Simulation summary

[r2SCAN+rVV10] Cs2CoCrS4 (space group Fddd): 3p orbital population per S atom (occupied states) = 4.8, occupied S 3p band centre relative to the VBM = -3.38 eV
[r2SCAN] ordered Ba0.5Sr0.5AuGa (space group P-3m1): 4p orbital population per Ga atom (occupied states) = 2.7, occupied Ga 4p band centre relative to E_F = -2.07 eV
[r2SCAN+rVV10] C13H13N3O2S (space group P-1): 2p orbital population per C atom (occupied states) = 2.7, occupied C 2p band centre relative to the VBM = -5.08 eV, 1s orbital population per H atom (occupied states) = 0.7, occupied H 1s band centre relative to the VBM = -5.49 eV, 2p orbital population per O atom (occupied states) = 4.5, occupied O 2p band centre relative to the VBM = -4.15 eV
[r2SCAN] Na4ScNp3N8 (space group C2/m): 3d orbital population per Sc atom (occupied states) = 1.3, occupied Sc 3d band centre relative to E_F = -3.03 eV, 6d orbital population per Np atom (occupied states) = 1.8, occupied Np 6d band centre relative to E_F = -3.90 eV, 5f orbital population per Np atom (occupied states) = 3.7, occupied Np 5f band centre relative to E_F = -2.03 eV
[r2SCAN+rVV10] TlSmGeS4 (space group P2_1/m): 6s orbital population per Tl atom (occupied states) = 1.9, occupied Tl 6s band centre relative to the VBM = -3.75 eV, 6p orbital population per Tl atom (occupied states) = 0.8, 5d orbital population per Sm atom (occupied states) = 1.7, 4s orbital population per Ge atom (occupied states) = 1.1, occupied Ge 4s band centre relative to the VBM = -9.95 eV
[r2SCAN+U+rVV10] Rb3AgMn2Br9 (space group P-3m1): 4p orbital population per Rb atom (occupied states) = 6.0, occupied Rb 4p band centre relative to E_F = -10.09 eV, 4d orbital population per Ag atom (occupied states) = 9.7, occupied Ag 4d band centre relative to E_F = -3.24 eV, 3d orbital population per Mn atom (occupied states) = 5.2, occupied Mn 3d band centre relative to E_F = -3.97 eV
[r2SCAN] Sr3Zn5 (space group C2/m): 3d orbital population per Zn atom (occupied states) = 10, occupied Zn 3d band centre relative to E_F = -7.35 eV
[r2SCAN] La2Ag4InSn3 (space group P-4m2): 5p orbital population per Sn atom (occupied states) = 3.1, occupied Sn 5p band centre relative to E_F = -2.57 eV
[r2SCAN] BaBe2AsP (space group I4mm): 5p orbital population per Ba atom (occupied states) = 6.0, occupied Ba 5p band centre relative to the VBM = -13.86 eV, 4s orbital population per As atom (occupied states) = 1.4, occupied As 4s band centre relative to the VBM = -10.51 eV, 4p orbital population per As atom (occupied states) = 4.1, occupied As 4p band centre relative to the VBM = -2.68 eV
[r2SCAN] RbHSO4 (space group Pc): 2p orbital population per O atom (occupied states) = 4.9, occupied O 2p band centre relative to the VBM = -2.75 eV
[r2SCAN+rVV10] Rb2CdPH (space group P2_1/m): 4p orbital population per Rb atom (occupied states) = 6.0, occupied Rb 4p band centre relative to the VBM = -11.62 eV, 4d orbital population per Cd atom (occupied states) = 10, occupied Cd 4d band centre relative to the VBM = -8.32 eV, 3p orbital population per P atom (occupied states) = 4.7, occupied P 3p band centre relative to the VBM = -0.80 eV
[r2SCAN+U] Cs2WF6 (space group P-3m1): 5p orbital population per Cs atom (occupied states) = 6.0, occupied Cs 5p band centre relative to the VBM = -7.55 eV, 5d orbital population per W atom (occupied states) = 3.3, occupied W 5d band centre relative to the VBM = -3.96 eV, 2p orbital population per F atom (occupied states) = 5.6, occupied F 2p band centre relative to the VBM = -4.82 eV
[r2SCAN] LaCuAl11 (space group C2/m): 3p orbital population per Al atom (occupied states) = 2.1, occupied Al 3p band centre relative to E_F = -4.21 eV
[r2SCAN] BaPt3GeP (space group Cmcm): 5p orbital population per Ba atom (occupied states) = 6.0, occupied Ba 5p band centre relative to E_F = -13.78 eV, 5d orbital population per Pt atom (occupied states) = 9.0, occupied Pt 5d band centre relative to E_F = -3.58 eV, 4s orbital population per Ge atom (occupied states) = 1.5, occupied Ge 4s band centre relative to E_F = -9.39 eV
[r2SCAN] V3Cr2Fe (space group P4/mmm): 3d orbital population per V atom (occupied states) = 3.9, occupied V 3d band centre relative to E_F = -1.82 eV, 3d orbital population per Cr atom (occupied states) = 5.2, occupied Cr 3d band centre relative to E_F = -1.70 eV, 3d orbital population per Fe atom (occupied states) = 6.8, occupied Fe 3d band centre relative to E_F = -2.75 eV
[r2SCAN] Mg3NiRh2Sn3 (space group P-62m): 3d orbital population per Ni atom (occupied states) = 9.0, occupied Ni 3d band centre relative to E_F = -2.06 eV, 4d orbital population per Rh atom (occupied states) = 8.7, occupied Rh 4d band centre relative to E_F = -2.20 eV, 5s orbital population per Sn atom (occupied states) = 1.6, occupied Sn 5s band centre relative to E_F = -7.72 eV
[r2SCAN] SrNiSn2 (space group Cmcm): 3d orbital population per Ni atom (occupied states) = 9.0, occupied Ni 3d band centre relative to E_F = -1.77 eV, 5s orbital population per Sn atom (occupied states) = 1.5, occupied Sn 5s band centre relative to E_F = -7.48 eV, 5p orbital population per Sn atom (occupied states) = 3.1, occupied Sn 5p band centre relative to E_F = -2.57 eV
[r2SCAN+rVV10] Li2ZnSiTe4 (space group I-4): 3d orbital population per Zn atom (occupied states) = 10, occupied Zn 3d band centre relative to the VBM = -6.59 eV, 3p orbital population per Si atom (occupied states) = 2.5, 5s orbital population per Te atom (occupied states) = 1.8, occupied Te 5s band centre relative to the VBM = -10.60 eV, 5p orbital population per Te atom (occupied states) = 4.7
[r2SCAN+rVV10] TlLaP2Se6 (space group P2_1/c): 3p orbital population per P atom (occupied states) = 3.0, 4p orbital population per Se atom (occupied states) = 4.4, occupied Se 4p band centre relative to the VBM = -2.29 eV
[r2SCAN] Hf3CoGe3 (space group C2/m): 5d orbital population per Hf atom (occupied states) = 3.1, occupied Hf 5d band centre relative to E_F = -2.64 eV, 3d orbital population per Co atom (occupied states) = 8.0, occupied Co 3d band centre relative to E_F = -1.87 eV, 4s orbital population per Ge atom (occupied states) = 1.3, occupied Ge 4s band centre relative to E_F = -9.59 eV
[r2SCAN] Sr2Pd3AsP2 (space group Immm): 3p orbital population per P atom (occupied states) = 3.9, occupied P 3p band centre relative to E_F = -3.77 eV
[r2SCAN] SrLa2Au2 (space group P4/mbm): 5d orbital population per La atom (occupied states) = 2.4, occupied La 5d band centre relative to E_F = -1.79 eV, 4f orbital population per La atom (occupied states) = 0.1, occupied La 4f band centre relative to E_F = -1.86 eV, 5d orbital population per Au atom (occupied states) = 9.6, occupied Au 5d band centre relative to E_F = -4.87 eV
[r2SCAN] ordered Ba0.5Ca0.5InSn (space group P-3m1): 5p orbital population per Ba atom (occupied states) = 5.9, occupied Ba 5p band centre relative to E_F = -14.07 eV, 5s orbital population per In atom (occupied states) = 1.3, occupied In 5s band centre relative to E_F = -5.74 eV, 5p orbital population per In atom (occupied states) = 2.4, occupied In 5p band centre relative to E_F = -2.68 eV
[r2SCAN+rVV10] Tl2B2Se7 (space group C2/c): 6s orbital population per Tl atom (occupied states) = 1.9, occupied Tl 6s band centre relative to the VBM = -4.61 eV, 6p orbital population per Tl atom (occupied states) = 0.9, 2p orbital population per B atom (occupied states) = 2.4, 4p orbital population per Se atom (occupied states) = 4.1, occupied Se 4p band centre relative to the VBM = -3.14 eV
[r2SCAN+rVV10] SrAgSnTe3 (space group P2_1/m): 4d orbital population per Ag atom (occupied states) = 9.9, occupied Ag 4d band centre relative to E_F = -4.34 eV, 5s orbital population per Sn atom (occupied states) = 1.7, occupied Sn 5s band centre relative to E_F = -6.41 eV, 5p orbital population per Sn atom (occupied states) = 2.0, 5s orbital population per Te atom (occupied states) = 1.8
[r2SCAN] SrPb2Br6·5H2O (space group C2/c): 1s orbital population per H atom (occupied states) = 0.4, occupied H 1s band centre relative to the VBM = -7.13 eV, 4p orbital population per Br atom (occupied states) = 5.5, occupied Br 4p band centre relative to the VBM = -1.04 eV
[r2SCAN] KNaYF5 (space group C2/c): 3p orbital population per K atom (occupied states) = 6.0, occupied K 3p band centre relative to the VBM = -9.39 eV, 4d orbital population per Y atom (occupied states) = 1.0, occupied Y 4d band centre relative to the VBM = -1.43 eV, 2p orbital population per F atom (occupied states) = 5.7, occupied F 2p band centre relative to the VBM = -0.73 eV
[r2SCAN+rVV10] Ba8AgO2 (space group C2/c): 5p orbital population per Ba atom (occupied states) = 5.9, occupied Ba 5p band centre relative to E_F = -14.36 eV, 4d orbital population per Ag atom (occupied states) = 9.9, occupied Ag 4d band centre relative to E_F = -5.00 eV, 2p orbital population per O atom (occupied states) = 5.3, occupied O 2p band centre relative to E_F = -3.90 eV
[r2SCAN+rVV10] Cs2RbPb2I7 (space group I4/mmm): 6p orbital population per Pb atom (occupied states) = 1.7, 5p orbital population per I atom (occupied states) = 5.5, occupied I 5p band centre relative to the VBM = -1.64 eV
[r2SCAN+rVV10] CuAuSn2Se4 (space group Fmm2): 3d orbital population per Cu atom (occupied states) = 9.7, occupied Cu 3d band centre relative to E_F = -2.33 eV, 5d orbital population per Au atom (occupied states) = 9.6, occupied Au 5d band centre relative to E_F = -3.70 eV, 5s orbital population per Sn atom (occupied states) = 1.7, occupied Sn 5s band centre relative to E_F = -6.52 eV
[r2SCAN+rVV10] La4RhTe2Se (space group P2/m): 5d orbital population per La atom (occupied states) = 2.1, occupied La 5d band centre relative to E_F = -2.63 eV, 4f orbital population per La atom (occupied states) = 0.2, occupied La 4f band centre relative to E_F = -2.27 eV, 4d orbital population per Rh atom (occupied states) = 8.3, occupied Rh 4d band centre relative to E_F = -2.44 eV
[r2SCAN] YNiGa2 (space group Cmcm): 4p orbital population per Ga atom (occupied states) = 2.3, occupied Ga 4p band centre relative to E_F = -2.93 eV